Simulation summary

SiH₃Cl on amorphous Al₂O₃ with 7.2 OH/nm², coverage 0.90 × 10¹⁴ cm⁻², molecular state / rev-vdW-DF2//r2SCAN+rVV10 (remark: not checked against measurements; one small patch, and a learned potential made the glass; the surface is metastable, as it has a lower form; a bond of the surface opens) / adsorption energy, negative when adsorption is favourable -0.91 eV
HF₂⁻-mediated Si–O bond scission in the SiO₂ model cluster Si(OH)F₂-OSiH₃ in water, no further explicit waters, etchant at 1 mol/L, associative path / ωB97M-V/SMD//B3LYP-D4 (remark: this method missed its lab check; with so few waters the separated reactants lie too high, so the etchant seems too reactive) / gas-phase electronic contribution to ΔG‡ at 25 °C 37.5 kJ/mol / contribution of implicit solvation to the free energy of activation at 25 °C 11.1 kJ/mol / contribution of the zero-point energy change to the free energy of activation at 25 °C -3.5 kJ/mol / thermal enthalpy contribution to ΔG‡ at 25 °C -1.7 kJ/mol / contribution of the entropy of activation to ΔG‡ at 25 °C (−TΔS‡) 3.6 kJ/mol
bare W(110) slab, tris(dimethylamino)silane adsorbed on a full inhibitor layer of aniline (bound by aniline → C6H6N* + ½ H2; 2.0 per nm²), simulation cell cross-section 1.48 nm² / rev-vdW-DF2//r2SCAN+rVV10 (remark: not checked against measurements; its electronic state is in doubt) / energy change on adsorption of the intact molecule (negative if bound) -0.85 eV
(001)-oriented polar orthorhombic HfO₂ (space group Pca2_1) between short-circuited oxygen-terminated IrO₂(100) electrodes, 8 cation planes thick, rutile IrO2 strained to fit the film, abrupt single-domain model, polarization counted from cubic fluorite, planes counted from the interface that the polarization points away from / r2SCAN+rVV10 (remark: not checked against measurements; the electrode is strained by up to 5.1%; the film became distorted at an interface) / electronic density of states D(EF) in cation layer 7 0.0030 per eV per cation / electronic density of states D(EF) in cation layer 8 0.055 per eV per cation
amorphous In-Ga-Zn oxide (In:Ga:Zn = 1:1:2), Ga atom (bonded to 4 O; to 5 O without the defect; 3.62 Å from the defect) at interstitial H (charge +1; as a hydroxyl; nearest metals Ga at 2.3 Å, Zn at 2.4 Å, Ga at 2.7 Å, Zn at 2.9 Å and Ga at 3.6 Å) / LAK on r2SCAN geometries (remark: such values missed their lab check; a learned potential made the glass) / C_Q(⁷¹Ga) -13.3 MHz
hydroxylated (101) surface of α-cristobalite SiO₂, 4.9 OH nm⁻², all single silanols, reaction O-InMe2* + O3 → O-InMe(OOOMe)* (oxidant's insertion; following O-H* + InMe3 → O-InMe2* + CH4; the grafted In is bonded to one O and one OH of the surface), periodic surface cell, 1.63 nm² / r2SCAN+rVV10 (remark: not checked against measurements; one determinant describes ozone poorly; the surface has already gained unpaired spins) / Ea from the adsorbed state 0.04 eV
InAs (F-43m) with O replacing 3.12% of the As atoms (5.6×10²⁰ cm⁻³), periodically repeated neutral impurity, at the pure host's r2SCAN+rVV10 lattice constants, SOC not included / TASK on r2SCAN geometries (remark: not checked against measurements; its carriers are neither clearly free nor bound; the conduction band edge is ill-defined) / shift with doping of the lowest-lying state of the split conduction band minimum (CBM) -0.607 eV / spectral weight of the lowest CBM-derived level 65 % / change in energy on doping of the second-lowest level arising from the conduction band edge splitting 0.704 eV / spectral weight (split conduction band edge, 2nd-lowest level) 27 %
the gas-phase ion-pair formation e⁻ + CF3CH2CH3 → CF3CH2⁻ + CH3⁺ + e⁻, parent molecule: 1,1,1-trifluoropropane / PBE0-D3(BJ)//ωB97X-D3(BJ) (remark: not checked against measurements) / thermochemical threshold Eth(0 K) 12.55 eV
gas-phase reaction Ge(OtBu)2 → Ge(OtBu) + OtBu / ωB97M-V//PBE0-D3(BJ) (remark: not checked against measurements) / bond strength as the dissociation enthalpy at T = 298 K 384.0 kJ/mol / ΔG_rxn at 298 K and 1 bar 327 kJ/mol / ΔG_rxn at 500 K and 1 bar 286 kJ/mol / ΔG_rxn at 700 K and 1 bar 245 kJ/mol
the reaction CH2CHCHCH2O* → CH2CHCCH2O* + H* on Ru(10-15) / harmonic transition-state theory on optB88-vdW//rev-vdW-DF2 (remark: the same calculation in rev-vdW-DF2 missed its lab check on barriers) / log10 of the forward rate constant in s⁻¹ at 200 °C 6.1 / log10 of the forward rate constant in s⁻¹ at 300 °C 7.2 / log10 of the forward rate constant in s⁻¹ at 400 °C 8.0 / base-10 logarithm of the per-site reverse rate constant in s⁻¹ at 300 °C and unit coverages 7.1
a-HfO₂ (6.7 OH/nm²), reaction C6H5S* + H2O → PhSH + OH* at a full inhibitor layer of benzenethiol (bound by PhSH + OH* → C6H5S* + H2O; 4.2 per nm²), simulation cell cross-section 1.19 nm² / rev-vdW-DF2//r2SCAN+rVV10 (remark: r2SCAN+rVV10 missed its lab check on layers' densities and losses; a higher saddle may lie on the way; an unconfirmed saddle; one patch of a glass that a learned potential made; the top comes before the co-reactant splits) / activation barrier relative to the adsorbed state 1.24 eV / ETS − E(separated reactants) 0.27 eV
non-crystalline In–Ga–Zn oxide with [In]:[Ga]:[Zn] = 1:3:6, O atom (bonded to 3 Ga; 2.95 Å from the defect) at interstitial H (charge +1; as a hydroxyl; nearest metals Zn at 2.4 Å, Ga at 2.5 Å, Zn at 2.6 Å, Zn at 2.8 Å and Zn at 2.9 Å) / r2SCAN (remark: not checked against measurements; a learned potential made the glass; without the cell's charged background, about 0.2 eV higher per unit of positive charge; with the core hole its sign may differ) / ΔEB(O 1s, initial state) with respect to the pristine-film O average 0.63 eV / O 1s binding energy shift without final-state effects, relative to the same atom in the absence of the defect -0.01 eV